Compound; Space group; Case; Method; Remark; Result; experiment
Rb2Se5; P212121; (101) surface, ending in Se over Se, Se and RbSe, from the bulk band edges; r2SCAN+rVV10; -; ionization potential (IP) 4.69 eV; -
wolframite-type ScNbO4; P2/c; H_i center; DD-RSH-CAM; further charges may be stable; photoluminescence linewidth at 300 K for recombination of a valence-band hole with the defect in charge state 0 0.77 eV; -
Sr6ScGa(BO3)6; R-3; (31-42)-oriented surface, SrO (out of Sr2B3O4) termination above half a layer of O, half a layer of O, SrB3O3 (out of Sr2B3O4) and SrO, from the bulk band edges; HSE06; -; E_vac − E_CBM 0.01 eV; -
orthorhombic CsAgCl2; -; Va_Cs center; r2SCAN+rVV10 with HSE06 band edges; further charges may be stable; "charge-state transition level (0/-1) referenced to the VBM 0.93 eV; charge-state transition level (0/-1) under the CBM 2.86 eV"; -
Ta6Mo5Mn; Immm; (101) surface, ending in half a plane of MoMn over 2 Ta; r2SCAN; -; magnetic moment within the atomic spheres of the uppermost Mn atoms 4.10 μ_B; -
D019 Ni3In; -; dilute solid solution of tin; r2SCAN; it replaces In; "solution enthalpy at the solid solubility limit -0.24 eV; solute relaxation volume -0.7 Å³ per solute atom"; -
α-quartz SiO2; P3_221; B_Si center; HSE06; shallow levels aren't counted; "highest stable charge state q_max 1 e; minimum stable charge -1 e"; -
Ba2LaAg5S6; C2/m; small electron polaron; r2SCAN; no self-trapped carrier was found; polaron self-trapping energy 0.00 eV; -
Bi2Te2O7; C2/m; (11-1)-oriented surface, BiO2 termination above Te; r2SCAN; -; surface energy σ 0.15 J m-2; -
CdTe0.75Se0.25; P6_3mc; configurationally random alloy; r2SCAN+rVV10; -; "mean nearest-neighbour Cd–Se distance 2.67 Å; mean nearest-neighbour Cd–Te distance 2.82 Å"; -
Li2O2; P-62m; Cl_O center, 2e site (0, 0, 0.31), in equilibrium with the decomposition products of the host; r2SCAN with HSE06 band edges; -; formation energy with the Fermi level at midgap 2.38 eV; -
PrZnSbO; P4/nmm; (001) surface, ending in half a plane of Zn over Sb; r2SCAN; -; work function φ 4.66 eV; -
sinoite (Si2N2O); -; N_O-H_i complex; HSE06; -; "net magnetic moment of the defect with charge +1 1 μ_B; net magnetic moment of the defect with charge 0 0 μ_B; net magnetic moment of the defect with charge -2 0 μ_B"; -
CuHg2AlS4; I-4; Va_Cu center, at the allowed chemical potentials that minimize its formation energy; r2SCAN with HSE06 band edges; -; "charge-state +1 formation energy (E_F at the VB maximum) 1.05 eV; charge-state 0 formation energy (E_F at the VB maximum) 0.92 eV; charge-state -1 formation energy (E_F at the VB maximum) 0.97 eV"; -
NbVO5; Pnma; (101)-oriented surface, half a layer of O termination above Nb; r2SCAN; -; surface energy σ 0.77 J m-2; -
Cs2WS4; Pnma; (101)-oriented surface, 2 S termination above Cs; r2SCAN+rVV10; -; "energy of filled surface states above the top of the valence band 0.49 eV; mean tensile surface stress (τ_11 + τ_22)/2 0.0 N/m"; -
CaMg2N2; P-3m1; (10-12)-oriented surface, half a layer of Ca termination above Mg; r2SCAN; -; surface energy σ 1.25 J m-2; -
SrGa2Ge2O8; P2_1/c; Sb_Ge center, atomic position 4e: 0.44, 0.7, 0.06; r2SCAN with HSE06 band edges; -; photoluminescence linewidth at 300 K for recombination of a valence-band hole with the defect in charge state 0 0.81 eV; -
LaCuAl3; I4mm; (001) surface, ending in Cu over 2 Al; r2SCAN; -; work function φ 4.49 eV; -
BaLu2O4; Pnma; Lu_Ba center; r2SCAN with HSE06 band edges; further charges may be stable; "number of unpaired electrons (q = +1) 0.00; number of unpaired electrons (q = 0) 1"; -
SrCuTeF; P4/nmm; I on Te's site; r2SCAN with HSE06 band edges; -; photoluminescence linewidth at 300 K for recombination of a valence-band hole with the defect in charge state -1 0.36 eV; -
trigonal LaSc3(BO3)4; -; (11-23)-oriented surface, O termination above 2 O, O and La, from the bulk band edges; HSE06; -; E_vac − E_CBM 1.19 eV; -
ScSe5; Cmcm; (021)-oriented surface, half a layer of Se termination above Se; r2SCAN+rVV10; -; work function φ 5.09 eV; -
InAl4Sb5; Imm2; Sb vacancy, site 2b at 0 0.5 0.22, in the growth that favours it most; r2SCAN+rVV10 with HSE06 band edges; further charges may be stable; charge-state -3 formation energy (E_F at the VB maximum) 5.58 eV; -
TiW; Amm2; (001)-oriented surface, Ti termination above 3 W and, on the other side, Ti3W termination above 3 W; r2SCAN; -; "mean surface energy γ 2.62 J m-2; tensile surface stress averaged over both faces and all in-plane directions 2.8 N/m"; -
Li2SnF6; P42/mnm; (110) surface, ending in F (out of 3 F) over 2 F (out of 3 F) and Li4Sn2F6, from the bulk band edges; r2SCAN; -; ionization potential (IP) 10.78 eV; -
Co3Sn2S2; R-3m; (0001)-oriented surface, S termination above Co3Sn; r2SCAN; -; work function φ 5.35 eV; -
15R-SiC; -; Ni_Si center, Wyckoff position 3a (0, 0, 0); r2SCAN with HSE06 band edges; -; "charge-state transition level (+2/+1) referenced to the VBM 0.32 eV; charge-state transition level (+2/+1) under the CBM 2.53 eV; charge-state transition level (+1/0) referenced to the VBM 0.81 eV; charge-state transition level (+1/0) under the CBM 2.04 eV; charge-state transition level (0/-1) referenced to the VBM 1.35 eV; charge-state transition level (0/-1) under the CBM 1.51 eV"; -
zinc-blende ZnS; -; Cl_S center; HSE06; further charges may be stable; "charge-state transition level (+1/0) referenced to the VBM 3.33 eV; charge-state transition level (+1/0) under the CBM 0.04 eV"; ZnS (phase not stated): defect level below the conduction band = 0.1 eV (for Cl, donor, Cl on S site)
Al2Mo3O12; Pbcn; Al on Mo's site, site 8d at 0.15 0.1 0.38; r2SCAN with HSE06 band edges; further charges may be stable; "charge-state transition level (-2/-3) referenced to the VBM 4.54 eV; charge-state transition level (-2/-3) under the CBM 0.75 eV"; -
α-YSF; -; Mg_Y center; r2SCAN with HSE06 band edges; further charges may be stable; "0–0 transition energy for electron capture starting from charge state 0 1.76 eV; lattice reorganization energy λ (e⁻ capture, initial q = 0) 0.70 eV; mean phonon energy of the q → q − 1 electron-capture transition with q = 0 27 meV; lower-bound estimate of the Huang–Rhys parameter S for electron trapping in charge state 0 26.0; classical barrier for nonradiative electron capture in the 0 charge state 0.40 eV; luminescence band maximum for radiative capture of an electron by the defect with charge 0 1.06 eV"; -
β-Si3N4; P6_3/m; C_Si-Ti_Si complex; HSE06; "some electrons of C_Si–Ti_Si(-4) may be the host's own; C_Si–Ti_Si(-4) may not be converged"; pair binding energy ((C_Si-Ti_Si)′′′′ from C_Si′′ + Ti_Si′′, positive means attraction) -0.14 eV; -